Simulation summary

## Mg2GeSnO6 (R3, No. 146)
GGA-PBE results
hole effective mass (harmonic mean over directions): 1.927 m_0

## Ca2MgZn3O6 (R3), -3% biaxial strain in the (0001) plane
GGA-PBEsol results
hole effective mass (harmonic mean over directions): 1.862 m_0

## MgCdTe2 (P3m1, No. 156), +0.8% biaxial strain in the (0001) plane
GLLB-SC results
hole effective mass (harmonic mean over directions): 0.338 m_0

## ScGa5N6 (Cm, No. 8)
vdW-DF-C09 results
hole effective mass (harmonic mean over directions): 1.208 m_0

## Zn3BeS4 (P3m1, No. 156), +1% biaxial strain in the (11-20) plane
r²SCAN results
hole effective mass (harmonic mean over directions): 0.568 m_0
total energy per atom referenced to zero strain: 1.681 meV atom⁻¹
average in-plane normal stress (+ tensile, − compressive): 1.556 GPa

## AlGaAsSb (P3m1, No. 156), +1% biaxial strain in the (0001) plane
LDA results
remark: doubtful: the gap is so narrow that the bands may be inverted
hole effective mass (harmonic mean over directions): 0.127 m_0

## TaO2F (P4/mmm, No. 123)
GGA-PBEsol results
remark: doubtful
hole effective mass (harmonic mean over directions): 1.671 m_0

## ZnMgO2 (R-3m, No. 166), +2.4% uniaxial strain along [0001], other dimensions held
GGA-PBE results
hole effective mass (harmonic mean over directions): 1.093 m_0
total energy per atom referenced to zero strain: 4.939 meV atom⁻¹
uniaxial stress (+ tensile, − compressive): 7.008 GPa